At the r2SCAN level, Ti4Pd5Sb5 (space group I-4) shows a Fermi velocity of 1.55 10⁵ m/s.
At the r2SCAN level, Ir3Sm5 (space group P4/ncc, #130) shows a Fermi velocity of 1.88 10⁵ m/s.